Simulation summary

CaPb2Br2Cl4 [Cm, #8] was studied in vdW-DF-C09, where its effective mass of electrons equals 0.59 m0.

CuHg2GaSe4 [I-42m, #121] was studied in HSE06, where its effective mass of electrons equals 0.05 m0.

Within HSE06, Na2Be2AsP [C2/m] is found to have an effective mass of electrons of 0.53 m0.

AuGaSeS [C2, #5] was studied in PBEsol, where its effective mass of electrons equals 0.67 m0.

Mg3ZnS2Te2 [R3m, #160] was studied in N12, where its effective mass of electrons equals 0.21 m0.

Within LMBJ, MgGaScSe2Te2 [C2] is found to have an effective mass of electrons of 0.67 m0.

KLiZnTe2 [I-4m2, #119] was studied in PBEsol, where its effective mass of electrons equals 0.16 m0.

Y2SeH4 [R-3m, #166] was studied in WC, where its effective mass of electrons equals 0.53 m0.

Within HSE06, TiGe3N4O2 [P1, #1] (remark: doubtful) is found to have an effective mass of electrons of 1.53 m0.

Within HSE06, Al5P2As2N [R3m, #160] is found to have an effective mass of electrons of 0.20 m0.

Within PBEsol, HfSnGe2O8 [Cmmm, #65] is found to have an effective mass of electrons of 0.28 m0.

LaLuNb2O8 [I-4] was studied in r²SCAN+rVV10 (remark: doubtful), where its effective mass of electrons equals 8.96 m0.